With hybrid DFT (HSE06), we obtain for orthorhombic NiPt$_{2}$Mg (space group #65) (under +2.25% shear between [010] and [100]) an average DOS within approximately ±0.2 eV of the Fermi level of 0.238 states/eV per atom, a spin polarization ratio near the Fermi energy of -19.91 %, a max. atomic spin moment m$_{s}$ of 1.481 μ_B, an E$_{strain}$ of -5.568 meV/atom and a shear stress of 3.038 GPa.
Calculations on hexagonal Al$_{3}$NiIr$_{2}$Ti$_{3}$ (space group #189) with DFT (LDA) yield an average DOS within approximately ±0.2 eV of the Fermi level of 0.400 states/eV per atom.
With DFT (r2SCAN), we obtain for cubic NiMn$_{2}$Cr (space group #225) (+3.6% equibiaxial strain in (001)) an average DOS within approximately ±0.2 eV of the Fermi level of 0.453 states/eV per atom, an average Fermi velocity of 2.091 10⁵ m/s, a spin polarization ratio near the Fermi energy of 72.66 %, a max. atomic spin moment m$_{s}$ of 3.917 μ_B, an E$_{strain}$ of 1.756 meV/atom and an average in-plane stress (σ$_{xx}$ + σ$_{yy}$)/2 (tensile > 0) of 1.680 GPa.
With OFR2, we obtain for orthorhombic GeNb$_{3}$C$_{3}$Sn (space group #38) an average DOS within approximately ±0.2 eV of the Fermi level of 0.381 states/eV per atom.
Calculations on cubic SnPd$_{2}$Cu (space group #225) (cell parameters taken from HfPd$_{2}$Sn) with DFT (r2SCAN) yield an average DOS within approximately ±0.2 eV of the Fermi level of 0.420 states/eV per atom and an average Fermi velocity of 8.665 10⁵ m/s.
With WC, we obtain for cubic Zn$_{2}$Si (space group #225) an average DOS within approximately ±0.2 eV of the Fermi level of 0.223 states/eV per atom and an average Fermi velocity of 10.11 10⁵ m/s.
Calculations on rhombohedral TaCaN$_{2}$ (space group #166) with optB88-vdW yield an average DOS within approximately ±0.2 eV of the Fermi level of 0.344 states/eV per atom and an average Fermi velocity of 5.605 10⁵ m/s.
With HISS, we obtain for CuGeAs2 (space group I-42d) an average DOS within approximately ±0.2 eV of the Fermi level of 0.400 states/eV per atom.
With DFT (PBEsol), we obtain for orthorhombic AlAg$_{4}$Ti (space group #65) an average DOS within approximately ±0.2 eV of the Fermi level of 0.390 states/eV per atom, a modulus of rigidity (Hill average) of 29.99 GPa, an isotropic Young's modulus in the Voigt–Reuss–Hill (VRH) scheme of 83.54 GPa, a Poisson's ratio (Hill) of 0.393, a polycrystalline P-wave velocity of 4.421 km s⁻¹ and a transverse acoustic velocity v$_{T}$ in polycrystalline form of 1.858 km s⁻¹.
With hybrid DFT (HSE06), we obtain for W2VB4 (space group Immm) an average DOS within approximately ±0.2 eV of the Fermi level of 0.293 states/eV per atom, a modulus of rigidity (Hill average) of 232.4 GPa, an isotropic Young's modulus in the Voigt–Reuss–Hill (VRH) scheme of 570.3 GPa, a Poisson's ratio (Hill) of 0.227, a polycrystalline P-wave velocity of 7.427 km s⁻¹ and a transverse acoustic velocity v$_{T}$ in polycrystalline form of 4.414 km s⁻¹.
With AM05, we obtain for orthorhombic PtMo (space group #51) (-0.8% equibiaxial strain in (010)) an average DOS within approximately ±0.2 eV of the Fermi level of 0.746 states/eV per atom, an average Fermi velocity of 3.641 10⁵ m/s, an E$_{strain}$ of 4.017 meV/atom and an average in-plane stress (σ$_{xx}$ + σ$_{yy}$)/2 (tensile > 0) of -5.284 GPa.
Calculations on orthorhombic Ti$_{5}$Ge (space group #65) (cell parameters taken from Ti$_{5}$Sn) with DFT (r2SCAN) yield an average DOS within approximately ±0.2 eV of the Fermi level of 1.112 states/eV per atom.
Calculations on Zr2Si (space group I4/mcm) with DFT (LDA) yield an average DOS within approximately ±0.2 eV of the Fermi level of 0.518 states/eV per atom.
With r2SCAN+D3(BJ)-ATM, we obtain for AgGe (space group Cmcm) an average DOS within approximately ±0.2 eV of the Fermi level of 0.334 states/eV per atom.
With PBEsol+SOC, we obtain for cubic SnPo (space group #216) an average DOS within approximately ±0.2 eV of the Fermi level of 0.384 states/eV per atom, an average Fermi velocity of 5.426 10⁵ m/s, a c$_{11}$ of 23.26 GPa, a c$_{12}$ of 25.40 GPa and a c$_{44}$ of -8.91 GPa.
Calculations on cubic CaMg$_{3}$ (space group #225) (cell parameters taken from Mg$_{3}$La) with HSEsol (remark: doubtful: the k-mesh, or the interpolation on it, may be too coarse) yield an average DOS within approximately ±0.2 eV of the Fermi level of 0.468 states/eV per atom and an average Fermi velocity of 7.779 10⁵ m/s.